Ba4Zn4N (I4/mmm) / r²SCAN / real permittivity ε′ at 633 nm -0.68 / imaginary permittivity ε″ at 633 nm 5.6
PdTa₂Se₂S₄ (#12) / r2SCAN+rVV10 / real permittivity ε′ at 633 nm 12 / imaginary permittivity ε″ at 633 nm 5.7
LaMgPd2Ga2 (P-3m1) / r²SCAN / real permittivity ε′ at 633 nm -9.5 / imaginary permittivity ε″ at 633 nm 15
Sc₄BiTe₃ (#139) / r2SCAN+rVV10 / real permittivity ε′ at 633 nm 4.0 / imaginary permittivity ε″ at 633 nm 6.2
Nb₂S (#129) / r2SCAN+rVV10 / real permittivity ε′ at 633 nm -0.84 / imaginary permittivity ε″ at 633 nm 20
W5As4 (I4/m) / r²SCAN / real permittivity ε′ at 633 nm 5.6 / imaginary permittivity ε″ at 633 nm 24
CuNbGe (#139) / r²SCAN / real permittivity ε′ at 633 nm 2.6 / imaginary permittivity ε″ at 633 nm 21
Bi₅Ti₃K (#191) / r2SCAN+rVV10 / real permittivity ε′ at 633 nm 6.5 / imaginary permittivity ε″ at 633 nm 8.0
Ga₂IrZr₂ (#128) / r²SCAN / real permittivity ε′ at 633 nm 7.9 / imaginary permittivity ε″ at 633 nm 21
GaZnPt (#129) / r²SCAN / real permittivity ε′ at 633 nm -21 / imaginary permittivity ε″ at 633 nm 9.9
Zn₄Nb (#74) / r²SCAN / real permittivity ε′ at 633 nm 3.1 / imaginary permittivity ε″ at 633 nm 19
RuMn₂N (#160) / r²SCAN / real permittivity ε′ at 633 nm -0.83 / imaginary permittivity ε″ at 633 nm 26